Calculations on Hf(OEt)4 adsorbed on α-cristobalite SiO2(101) with 4.9 single silanols per nm² (coverage 0.61 per nm², reacted: HfC8H21O4 (with H from the surface, on O)) with ωB97M-V//r2SCAN+rVV10 (remark: the same calculation in r2SCAN+rVV10 missed its lab check; counts from the monomer, though the vapour can be largely dimers; other products may be lower) yield a reactive adsorption energy from the gas (negative if exothermic) of -2.30 eV.
With RPBE-D3//r2SCAN+rVV10, we obtain for MoO2Cl2 adsorbed on Si(111)-(1×1)-H with monolayer H termination of the top Si atoms (coverage 0.87 per nm², reacted: split into MoOCl2 (on H and Si) and O (on Si), 1 Mo-O bond opened) (remark: not checked against measurements; other products may be lower) a reactive adsorption energy from the gas (negative if exothermic) of 0.05 eV.